DFT results

Calculations on vacancy-ordered double perovskite Cs₂TeI₆ with HSEsol yield a heat of formation of -0.90 eV atom⁻¹.